When Al(C2H5)3 on chlorine-covered, Al-terminated θ-CuAl2(001) (Cl coverage 8.2 nm⁻²) (1.46 nm² cell) is calculated with optB88-vdW//rev-vdW-DF2 (remark: a rough estimate, and no saddle), the ΔE_pen of the molecule through the layer, relative to the free gas-phase molecule is 0.00 eV.